Calculated properties

According to r2SCAN, Ta3O7F in Cmmm has a bulk modulus B of 256 GPa. According to r2SCAN+U, Cu2Mg(PO4)2 in C2 has a number of electrons in occupied 3d states per Cu atom of 9.2, a VBM-referenced center of mass of the occupied Cu 3d partial DOS of -3.36 eV, a number of electrons in occupied 3p states per P atom of 1.0, a VBM-referenced center of mass of the occupied P 3p partial DOS of -5.38 eV, a number of electrons in occupied 2p states per O atom of 5.1 and a VBM-referenced center of mass of the occupied O 2p partial DOS of -3.15 eV. According to r2SCAN, BaZn$_{3}$ in R$\bar{3}$m has a formation energy per atom of -0.23 eV per atom. According to r2SCAN, Rb$_{2}$MgH$_{4}$ in Pnma has a pressure coefficient of the band gap dE_g/dP of 70.1 meV/GPa, a calculated volumetric deformation potential of the energy gap of -0.95 eV, a calculated derivative of the smallest direct gap with respect to ln V of -0.45 eV and a B of 13.6 GPa. According to r2SCAN, SmPtSn in Pnma (remark: metallic, and in good metals electrons carry most of the heat) has a K/μ of 2.45, a speed of sound (longitudinal) of 3.93 km/s, a transverse acoustic velocity of 2.02 km/s, an average acoustic velocity of 2.26 km/s, a Debye temperature θ$_{D}$ of 238 K and a κ$_{min}$ of 0.55 W/m-K. At the r2SCAN level, Hf$_{2}$Rh$_{3}$Al in P$\bar{3}$m1 shows a mean net atomic charge of Hf from Bader analysis of 1.67 e, a mean net atomic charge of Rh from Bader analysis of -1.66 e and a mean net atomic charge of Al from Bader analysis of 1.63 e. At the r2SCAN level, VMnGa in I4mm shows a C11 of 158 GPa, a C12 of 83.1 GPa, a C13 of 59.9 GPa, a C33 of 220 GPa, a C44 of 91.4 GPa and a C66 of 122 GPa. According to r2SCAN+rVV10, Tl$_{3}$DyY$_{2}$Se$_{6}$ in C2/m has a DOS effective mass m$_{d}$* of the conduction band of 3.3 m_0, a CB effective density of states at 300 K of 1.5e+20 cm⁻³, a CB1–CB2 separation of 0.01 eV, a hole effective mass m$_{h}$* of 0.28 m_0, a m$_{dh}$* of 0.31 m_0 and a valence band effective density of states N$_{v}$ at 300 K of 4.3e+18 cm⁻³. According to r2SCAN, Ta$_{5}$W$_{4}$Au in P4/mmm has a Ta–W nearest-neighbor distance of 2.74 Å and a Ta–Au nearest-neighbor distance of 2.87 Å. At the r2SCAN level, Rh3Zn2In2 in C2/m shows a bandwidth of hyperbolic dispersion of 0.00 eV and an average interband ε₂ between 800 and 2500 nm of 23. At the r2SCAN level, La4ZnGe3 in Pmm2 shows a number of electrons in occupied 4s states per Ge atom of 1.4, a mean energy of the filled germanium 4s states measured from the Fermi level of -8.29 eV, a number of electrons in occupied 4p states per Ge atom of 2.9 and a mean energy of the filled germanium 4p states measured from the Fermi level of -2.22 eV. At the r2SCAN+U shifted to the HSE06 gap level, Cu$_{2}$NiF$_{6}$ in C2/c shows a long-wavelength index of refraction of 1.59, a high-frequency dielectric constant ε$_{∞}$ of 2.51, a n(589 nm) of 1.61, a birefringence in the long-wavelength limit of 0.120, a double refraction for 589 nm light of 0.134 and an Abbe number of 40. According to r2SCAN+U, Na2Ni3(PO4)2(OH)2 in C2/m has a pressure coefficient of the band gap dE_g/dP of 4.5 meV/GPa, a calculated volumetric deformation potential of the energy gap of -0.43 eV, a calculated derivative of the smallest direct gap with respect to ln V of -0.47 eV, a slope of ln(magnetic moment) vs. ln(volume) of 0.00 and a B of 96.1 GPa. According to r2SCAN, CuAu$_{2}$Al$_{2}$ in Pmmn has a reflectivity (450 nm) of 42 %, a reflectivity (550 nm) of 61 %, a reflectivity (633 nm) of 77 % and a reflectivity (650 nm) of 80 %. According to r2SCAN, Ba$_{3}$Au$_{4}$Al$_{2}$ in C2/m has a formation energy per atom of -0.70 eV per atom. According to r2SCAN, Na$_{2}$UO$_{2}$(P$_{2}$O$_{7}$) in Pna2$_{1}$ has a P–O nearest-neighbor distance of 1.50 Å, a U–O nearest-neighbor distance of 1.78 Å and a Na–O nearest-neighbor distance of 2.25 Å.